First-principles data

optB88-vdW//rev-vdW-DF2 predicts that the surface reaction CH2C(CH)CH2_ads → CH2C(C)CH2_ads + H_ads on single-crystal Ru(10-11) (remark: the same calculation in rev-vdW-DF2 missed its lab check) has a barrier height from the adsorbed reactant to the transition state of 0.33 eV.
optB88-vdW//rev-vdW-DF2 predicts that breakdown of CH3C(O)2CHC(CH3)O already adsorbed on iridium (211) into CH3C(CH)O* and CH3C(O)O* (remark: the same calculation in rev-vdW-DF2 missed its lab check) has a barrier height from the adsorbed reactant to the transition state of 0.22 eV.